Q: What does PBEsol ΔSCF on r2SCAN+rVV10 geometries give for a surface Ti atom (bonded to 5 N, and to Br of the adsorbate; 0.1 Å below the adsorbate-free surface's top heavy atom; one of 4 alike) beside intact adsorbed HfBr4 on bare (100) face of TiN (at a coverage of 0.86/nm²) (remark: its lab check passed, but had no case like this)?
A: The Ti 2p3/2 chemical shift referenced to the substrate's own Ti 2p3/2 line is 0.02 eV.